Computed values

| formula | symmetry | theory | result |
|---|---|---|---|
| Nb2HfC3 | Immm | DFT (PBEsol) | bulk modulus 297 GPa |
| CsRbCd2P2 | P4mm | rev-vdW-DF2 | electron effective mass 0.10 m_e |